Simulation summary

Zn₃AuAg [Cmcm] was studied in r2SCAN meta-GGA, where its interband imaginary permittivity ε″ at 3 eV equals 8.7 and its interband imaginary permittivity ε″ at 5 eV equals 3.8.